Calculated properties

| compound | symmetry | method | net magnetic moment μ [μB per atom] |
|---|---|---|---|
| Rb2CdIn4As | P4mm | r²SCAN | 0.00 |
| cubic SnPdLi₂ | #225 | r²SCAN | 0.00 |
| orthorhombic NiNa₂P₂ | #63 | r²SCAN+rVV10 | 0.00 |
| tetragonal CuNb₁₀Ti | #99 | r²SCAN | 0.00 |
| beta-gallium(III) selenide | - | r²SCAN+rVV10 | 0.00 |
| orthorhombic NH₄In₂I₃ | #38 | rev-vdW-DF2 | 0.00 |
| layered lithium niobite | - | rev-vdW-DF2 | 0.00 |
| tetragonal PdLa₂Sb₂ | #115 | r²SCAN+rVV10 | 0.00 |
| tetragonal Sn₂Cu | #140 | r²SCAN | 0.00 |
| monoclinic rubidium molybdate | - | r²SCAN | 0.00 |
| tetragonal Pb₂Mg₂Ba | #139 | r²SCAN | 0.00 |
| orthorhombic Co₂Y₃Ge₃ | #63 | r²SCAN | 0.00 |
| tetragonal InHgTlTe₄ | #82 | r²SCAN | 0.00 |
| trigonal Sn₂Be₂Th | #164 | r²SCAN | 0.00 |
| monoclinic Zr₄RaS₈ | #10 | r²SCAN | 0.00 |
| BC2N | R3m | r²SCAN | 0.00 |